Computed values

1. Mg$_{2}$AgGaS$_{4}$ (I-42m, #121): SevenNet-l3i5 (machine-learned potential) incompressibility 56 GPa
2. ScHfAg (Pnma, #62), (001) surface, film thickness 12.0 Å: r2SCAN+SOC density of states within about 0.2 eV of the Fermi energy 1.487 states/eV per atom
3. V7Ge (I4/mmm), neutral V vacancy (site 1 of 3), 32-atom cell, Ge-rich: r²SCAN E$_{f}$ 1.62 eV
4. In$_{4}$Ga$_{3}$As$_{7}$ (Cm, #8): OFR2 theoretical electronic gap between occupied and empty levels 0.000 eV
5. Ti$_{6}$InGaSe (F-43m, #216): MACE-MPA-0+D3(BJ) (machine-learned potential) cell volume per atom 17.6 Å³/atom
6. ZnNi2Se4 (I41/amd), In substituting for Zn, 1 in 4: r²SCAN lattice parameter a 7.278 Å, c-axis lattice parameter 10.31 Å, mean dopant-site bond length (CN = 4) 2.583 Å, relative variation of the volume per atom 2.661 %
7. Sc$_{2}$Cu$_{3}$Ga (R-3m, #166), Si on the Ga site, site fraction 1/4: HSE06 density of states within about 0.4 eV of the Fermi energy 0.476 states/eV per atom
8. SrPbTi$_{2}$O$_{6}$ (C2/m, #12), neutral Ti-on-Sr antisite, 40-atom simulation cell: PBEsol (remark: doubtful: it relaxed to a cell whose proportions differ from the given one's by over 8%) total magnetic moment per cell 0.776 μB, maximum spin magnetic moment on a single atom 0.183 μB